{"formula": "KNa3(SeO3)2", "sg": "P-3", "xc": "r²SCAN", "mean electron effective mass [m_e]": 1.30}
{"formula": "Na3LiU2Te6", "sg": "#12", "xc": "r²SCAN+rVV10", "volume [Å³/atom]": 31}